optB86b-vdW predicts that SnGeSi2N4 in I-4 has a density of states within about 0.2 eV of the Fermi level of 0.140 states/eV per atom.
hybrid DFT (HSE06) predicts that FeRhAl2 in P4/mmm (on the lattice of FeCoAl2) has a density of states within about 0.2 eV of the Fermi level of 0.253 states/eV per atom, a spin polarisation near the Fermi level of -28.05 % and a largest spin moment on one atom of 0.232 μB.
rVV10 predicts that Ta2Se in P4/nmm (-2% isotropic strain within the (001) plane) has a density of states within about 0.2 eV of the Fermi level of 0.762 states/eV per atom and a mean in-plane stress, positive in tension of -5.744 GPa.
TM gives Cu2SnTe3 in Imm2 (+0.5% isotropic strain within the (010) plane) a density of states within about 0.2 eV of the Fermi level of 0.116 states/eV per atom.
DFT (LDA) predicts that Sc2SbSe in R-3m has a density of states within about 0.2 eV of the Fermi level of 0.478 states/eV per atom, a mean Fermi velocity of 4.910 10⁵ m/s, a shear modulus (Hill average) of 49.11 GPa, a Young's modulus (Hill average) of 123.5 GPa, an elastic constant C11 of 143.2 GPa and an elastic constant C12 of 42.48 GPa.
LDA (VWN) gives Rh4Zn3Sb in I4/mmm a density of states within about 0.2 eV of the Fermi level of 0.224 states/eV per atom.
WC predicts that YNiAl4Sn2 in R-3m has a density of states within about 0.2 eV of the Fermi level of 0.223 states/eV per atom.
HISS+SOC gives ZrIr2Co in P4/mmm a density of states within about 0.2 eV of the Fermi level of 0.436 states/eV per atom, a mean Fermi velocity of 5.748 10⁵ m/s, a shear modulus (Hill average) of 133.4 GPa, a Young's modulus (Hill average) of 333.7 GPa, an elastic constant C11 of 338.0 GPa and an elastic constant C12 of 123.7 GPa.
DFT (PBEsol) predicts that chi-WCo3 (+1.2% isotropic strain within the (0001) plane) has a density of states within about 0.2 eV of the Fermi level of 0.756 states/eV per atom, a spin polarisation near the Fermi level of -6.06 %, a largest spin moment on one atom of 0.321 μB, an energy relative to the unstrained cell of 6.191 meV/atom and a mean in-plane stress, positive in tension of 7.213 GPa.
DFT (PBEsol) predicts that Fe5In in P4/mmm (remark: doubtful) has a density of states within about 0.2 eV of the Fermi level of 1.138 states/eV per atom, a magnetocrystalline anisotropy (positive for an easy axis) of -0.047 meV/atom and a magnetocrystalline anisotropy per volume (positive for an easy axis) of -0.604 MJ/m³.
DFT (r2SCAN) predicts that WNi3AlGa in P4mm has a density of states within about 0.2 eV of the Fermi level of 0.604 states/eV per atom.
DFT (r2SCAN) gives VMnAl2 in P4/mmm (-1.5% biaxial strain in the (001) plane) a density of states within about 0.2 eV of the Fermi level of 0.497 states/eV per atom, a mean Fermi velocity of 4.040 10⁵ m/s, a spin polarisation near the Fermi level of -25.34 % and a largest spin moment on one atom of 3.099 μB.